Computed values

| Formula | Case | Functional | Surface-normal KE of OH at 6.38 fs [eV] | Surface-normal KE of OH at 14.39 fs [eV] | Surface-normal KE of OH at 24.89 fs [eV] | Surface-normal KE of OH at 41.39 fs [eV] | Surface-normal KE of OH at 62.39 fs [eV] |
|---|---|---|---|---|---|---|---|
| bare α-quartz SiO<sub>2</sub>(0001) surface, its dangling bonds closed by Si–O–Si bridges, with HCl added (3.5 per nm²) | recoil ejection of OH from the surface, kick along the outward normal to the group OH as a whole, which has 1 O-Si bond to the surface and whose O lies 0.72 Å below the highest atom, 1.44 nm² cell at 0 K, one trajectory after a recoil of 6.983 eV | r2SCAN molecular dynamics | 4.97 | 2.66 | 1.25 | 0.60 | 0.35 |